Simulation summary

Crystal	Space group	Case	Functional	Average volume per atom [Å³/atom]
monoclinic SrN6	P21/m	-	r2SCAN	14.3
monoclinic SnHg2Be3Se6	C2	-	PBEsol	25.4
BaLuTe2Cl	P4/mmm	-	PBEsol	33.9
monoclinic Ta5Al	C2/m	under an applied pressure of 9 GPa	r2SCAN	17.0